Simulation summary

Q: What does r2SCAN meta-GGA give for orthorhombic PdBaAs2 (Cmcm)?
A: The lowest zone-center optical phonon frequency (negative if imaginary) is 36.75 cm⁻¹.